Al4Zn5 (I4/mmm); r2SCAN meta-GGA; zinc 3d occupation number per atom 10; occupied Zn 3d band center relative to the Fermi level -7.95 eV; aluminum 3p occupation number per atom 2.8; occupied Al 3p band center relative to the Fermi level -4.45 eV
RuVSrAs2 (I-4m2); r2SCAN meta-GGA; vanadium 3d occupation number per atom 3.9; occupied V 3d band center relative to the Fermi level -1.91 eV; ruthenium 4d occupation number per atom 7.5; occupied Ru 4d band center relative to the Fermi level -2.61 eV; arsenic 4s occupation number per atom 1.7; occupied As 4s band center relative to the Fermi level -11.66 eV
C9H11NO5 (P21); r2SCAN+rVV10; nitrogen 2p occupation number per atom 3.5; centre of gravity of the occupied N 2p states with respect to the top of the valence band -4.84 eV
Ni4Pd4Cu5 (I4/m); r2SCAN meta-GGA; nickel 3d occupation number per atom 8.8; occupied Ni 3d band center relative to the Fermi level -2.00 eV; palladium 4d occupation number per atom 9.4; occupied Pd 4d band center relative to the Fermi level -3.11 eV; copper 3d occupation number per atom 9.8; occupied Cu 3d band center relative to the Fermi level -2.55 eV
Mg2Rh5CuSi2 (P4/mbm); r2SCAN meta-GGA; rhodium 4d occupation number per atom 8.6; occupied Rh 4d band center relative to the Fermi level -2.69 eV; copper 3d occupation number per atom 9.7; occupied Cu 3d band center relative to the Fermi level -2.24 eV; silicon 3p occupation number per atom 2.8; occupied Si 3p band center relative to the Fermi level -4.73 eV
GaInPdSr (R3m); r2SCAN meta-GGA; palladium 4d occupation number per atom 9.4; occupied Pd 4d band center relative to the Fermi level -3.18 eV; indium 5s occupation number per atom 1.3; occupied In 5s band center relative to the Fermi level -5.30 eV; indium 5p occupation number per atom 2.3; occupied In 5p band center relative to the Fermi level -2.32 eV
K2V(CO3)(PO4) (P21/m); r2SCAN+U; phosphorus 3p occupation number per atom 1.1; centre of gravity of the occupied P 3p states with respect to the top of the valence band -6.46 eV; oxygen 2p occupation number per atom 4.9; centre of gravity of the occupied O 2p states with respect to the top of the valence band -4.20 eV
GaZrHf2N (Cmcm); r2SCAN meta-GGA; gallium 4p occupation number per atom 2.5; occupied Ga 4p band center relative to the Fermi level -2.38 eV; nitrogen 2p occupation number per atom 4.0; occupied N 2p band center relative to the Fermi level -5.22 eV
IrSe2Br12 (C2/m); r2SCAN+rVV10; iridium 5d occupation number per atom 7.3; centre of gravity of the occupied Ir 5d states with respect to the top of the valence band -2.93 eV; selenium 4p occupation number per atom 3.2; bromine 4p occupation number per atom 5.2; centre of gravity of the occupied Br 4p states with respect to the top of the valence band -2.24 eV
Fe2Se3S (Pm); r2SCAN meta-GGA; iron 3d occupation number per atom 6.9; centre of gravity of the occupied Fe 3d states with respect to the top of the valence band -1.45 eV; selenium 4p occupation number per atom 4.2; centre of gravity of the occupied Se 4p states with respect to the top of the valence band -4.30 eV; sulfur 3p occupation number per atom 4.4; centre of gravity of the occupied S 3p states with respect to the top of the valence band -4.44 eV
Bi2Rb8Se (Immm); r2SCAN+rVV10; selenium 4p occupation number per atom 5.4; centre of gravity of the occupied Se 4p states with respect to the top of the valence band -1.94 eV
Sn2GaSr (C2/c); r2SCAN meta-GGA; gallium 4s occupation number per atom 1.2; occupied Ga 4s band center relative to the Fermi level -6.28 eV; gallium 4p occupation number per atom 2.3; occupied Ga 4p band center relative to the Fermi level -3.16 eV; tin 5s occupation number per atom 1.5; occupied Sn 5s band center relative to the Fermi level -6.89 eV
PtMg (Pm-3m); r2SCAN meta-GGA; platinum 5d occupation number per atom 9.4; occupied Pt 5d band center relative to the Fermi level -3.45 eV
Sc4LaS6 (Cmcm); r2SCAN meta-GGA; lanthanum 5d occupation number per atom 1.8; lanthanum 4f occupation number per atom 0.2; occupied La 4f band center relative to the Fermi level -3.10 eV; scandium 3d occupation number per atom 1.9; sulfur 3p occupation number per atom 4.7; occupied S 3p band center relative to the Fermi level -4.82 eV
GaCr2V (P42/mmc); r2SCAN meta-GGA; vanadium 3d occupation number per atom 4.0; occupied V 3d band center relative to the Fermi level -1.59 eV; chromium 3d occupation number per atom 5.1; occupied Cr 3d band center relative to the Fermi level -2.21 eV; gallium 4s occupation number per atom 1.1; occupied Ga 4s band center relative to the Fermi level -7.49 eV
CeU2S5 (Pna21); r2SCAN meta-GGA; cerium 5d occupation number per atom 1.7; cerium 4f occupation number per atom 1.2; centre of gravity of the occupied Ce 4f states with respect to the top of the valence band -0.50 eV; uranium 6d occupation number per atom 2.2; uranium 5f occupation number per atom 3.0; centre of gravity of the occupied U 5f states with respect to the top of the valence band -0.76 eV
Al2IrNiCo2Fe2 (P-4m2); r2SCAN meta-GGA; iridium 5d occupation number per atom 8.2; occupied Ir 5d band center relative to the Fermi level -3.80 eV; aluminum 3p occupation number per atom 2.7; occupied Al 3p band center relative to the Fermi level -4.34 eV
MnPtSi (Pnma); r2SCAN meta-GGA; manganese 3d occupation number per atom 5.6; occupied Mn 3d band center relative to the Fermi level -3.07 eV; platinum 5d occupation number per atom 9.0; occupied Pt 5d band center relative to the Fermi level -4.82 eV; silicon 3p occupation number per atom 3.2; occupied Si 3p band center relative to the Fermi level -4.74 eV
Al3Zn8La3 (Immm); r2SCAN meta-GGA; lanthanum 5d occupation number per atom 2.8; occupied La 5d band center relative to the Fermi level -2.11 eV; lanthanum 4f occupation number per atom 0.2; occupied La 4f band center relative to the Fermi level -1.48 eV; zinc 3d occupation number per atom 9.9; occupied Zn 3d band center relative to the Fermi level -7.40 eV
Ac3TlO3 (C2/m); r2SCAN+rVV10; actinium 5f occupation number per atom 0.4; occupied Ac 5f band center relative to the Fermi level -3.73 eV; oxygen 2p occupation number per atom 4.6; occupied O 2p band center relative to the Fermi level -4.50 eV
ZnPd8Fe2 (C2/m); r2SCAN meta-GGA; iron 3d occupation number per atom 6.4; occupied Fe 3d band center relative to the Fermi level -3.96 eV; palladium 4d occupation number per atom 9.4; occupied Pd 4d band center relative to the Fermi level -2.86 eV; zinc 3d occupation number per atom 10; occupied Zn 3d band center relative to the Fermi level -7.08 eV
Mg5Si3 (P4/ncc); r2SCAN meta-GGA; silicon 3p occupation number per atom 4.1; occupied Si 3p band center relative to the Fermi level -2.89 eV
CsAtF (I4/mmm); r2SCAN+rVV10; cesium 5p occupation number per atom 6.0; centre of gravity of the occupied Cs 5p states with respect to the top of the valence band -7.76 eV; astatine 6p occupation number per atom 4.9; centre of gravity of the occupied At 6p states with respect to the top of the valence band -1.89 eV; fluorine 2p occupation number per atom 5.8; centre of gravity of the occupied F 2p states with respect to the top of the valence band -3.19 eV
MoFr2I6 (Fm-3m); r2SCAN+U+rVV10; molybdenum 4d occupation number per atom 4.8; occupied Mo 4d band center relative to the Fermi level -2.31 eV; iodine 5p occupation number per atom 5.4; occupied I 5p band center relative to the Fermi level -1.27 eV